First-principles data

Calculations on PtO(PO₄) (C2/c, no. 15) with DFT (r2SCAN) yield an imaginary part of the interband dielectric function at 3 eV of 5.9 and an imaginary part of the interband dielectric function at 5 eV of 3.5.
With DFT (r2SCAN), we obtain for LaAl4 (I4/mmm) an occupation n_5d per La atom of 2.3, a mean energy of the filled lanthanum 5d states measured from the Fermi level of -2.44 eV, an occupation n_4f per La atom of 0.2, a mean energy of the filled lanthanum 4f states measured from the Fermi level of -1.31 eV, an occupation n_3p per Al atom of 2.1 and a mean energy of the filled aluminum 3p states measured from the Fermi level of -3.46 eV.
Calculations on Sc₃ZrGe₂C₂ (P3m1, no. 156) with DFT (r2SCAN) yield a V_zz(Zr) of 1.21 ×10²¹ V/m², a η of the EFG at Zr of 0.00, an absolute value of the nuclear quadrupole coupling constant of zirconium of 5.13 MHz and a maximum zirconium nuclear quadrupole resonance (NQR) frequency of 1.54 MHz.
Calculations on Ba5Sr5In2 (C2/m) with DFT (r2SCAN) yield a V/N of 51.1 Å3/atom.